DFT results

1. PtRhSr(101) surface in Imma, #74, outermost layer Rh, subsurface Sr and, on the other side, outermost layer Sr, subsurface RhPt2: DFT (r2SCAN) mean surface energy 1.30 J/m², mean tensile surface stress averaged over directions 2.4 N/m
2. GaCu2Ba(0001) surface in R-3m, #166, outermost layer Ba, subsurface Cu and, on the other side, outermost layer Cu, subsurface Ga: DFT (r2SCAN) mean surface energy 0.83 J/m², mean tensile surface stress averaged over directions 0.0 N/m
3. ordered Mg0.5Hg0.5Se(01-18) surface in R3m, #160, outermost layer HgSe (out of MgHgSe2), subsurface MgHgSe2 and, on the other side, outermost layer MgSe (out of MgHgSe2), subsurface MgHgSe2: r2SCAN+rVV10 mean surface energy 0.50 J/m², mean tensile surface stress averaged over directions 0.2 N/m
4. BeGeAsP in I212121, (110) surface, ending in P over BeGe and, on the other side, ending in As over BeGe: DFT (r2SCAN) mean surface energy 1.01 J/m², empty surface states below conduction bottom 0.48 eV, mean tensile surface stress averaged over directions 0.6 N/m
5. Zr7S12(001) surface in P-1, #2, outermost layer Zr, subsurface 6 S and 6 Zr and, on the other side, outermost layer 6 S, subsurface Zr and 4 Zr: DFT (r2SCAN) mean surface energy 0.36 J/m², mean tensile surface stress averaged over directions -0.4 N/m
6. Ba4Si2Te5Se3(100) surface in P1, #1, outermost layer a half-occupied layer of Se, subsurface Ba2SiTe2 and TeSe and, on the other side, outermost layer a half-occupied layer of Se, subsurface Ba2SiTe2: r2SCAN+rVV10 mean surface energy 0.44 J/m², mean tensile surface stress averaged over directions 0.1 N/m
7. Ru7B3(10-11) surface in P63mc, #186, outermost layer Ru, subsurface 3 Ru and, on the other side, outermost layer B, subsurface 4 Ru: DFT (r2SCAN) mean surface energy 2.93 J/m², mean tensile surface stress averaged over directions 2.7 N/m
8. RhMnAs(0001) surface in P-62m, #189, outermost layer Rh3As2, subsurface Mn3As and, on the other side, outermost layer Mn3As, subsurface Rh3As2: DFT (r2SCAN) mean surface energy 1.32 J/m², mean tensile surface stress averaged over directions 1.1 N/m
9. Co2FeB(010) surface in Pnma, #62, outermost layer FeB, subsurface Co and, on the other side, outermost layer Co, subsurface Co: DFT (r2SCAN) mean surface energy 2.80 J/m², mean tensile surface stress averaged over directions 2.0 N/m
10. Y8Si11(013) surface in Imm2, #44, outermost layer a half-occupied layer of Si, subsurface Y and, on the other side, outermost layer a half-occupied layer of Si, subsurface Y and Si: DFT (r2SCAN) mean surface energy 1.26 J/m², mean tensile surface stress averaged over directions 0.9 N/m
11. Pt4Ti2HfSb4(101) surface in I-42m, #121, outermost layer a half-occupied layer of Sb, subsurface Pt: DFT (r2SCAN) mean surface energy 1.39 J/m², mean tensile surface stress averaged over directions 1.2 N/m
12. In4IrCa(100) surface in Pmma, #51, outermost layer In, subsurface In and CaIrIn and, on the other side, outermost layer In, subsurface CaIrIn: DFT (r2SCAN) mean surface energy 1.04 J/m², mean tensile surface stress averaged over directions 0.4 N/m
13. α-Sn4Ir(0001) surface, outermost layer Sn, subsurface Ir and, on the other side, outermost layer 2 Sn, subsurface Sn: DFT (r2SCAN) mean surface energy 0.98 J/m², mean tensile surface stress averaged over directions 0.7 N/m
14. HfCu4Te4(101) surface in I-42m, #121, outermost layer a half-occupied layer of Cu, subsurface Te: r2SCAN+rVV10 mean surface energy 0.58 J/m², mean tensile surface stress averaged over directions -0.3 N/m
15. CaLi2(110) surface in Fd-3m, #227, outermost layer Li, subsurface LiCa and, on the other side, outermost layer LiCa, subsurface Li: DFT (r2SCAN) mean surface energy 0.54 J/m², mean tensile surface stress averaged over directions 0.2 N/m
16. neodymium hydride oxide (NdHO) in P4/nmm, #129, (100)-oriented surface, outermost layer HO, subsurface 2 Nd and, on the other side, outermost layer Nd2H2O2, subsurface HO: DFT (r2SCAN) mean surface energy 1.04 J/m², mean tensile surface stress averaged over directions 0.2 N/m